[DFT (PBEsol)] Pb5Ge4Si7 (space group No. 6): volume = 26 Å³ per atom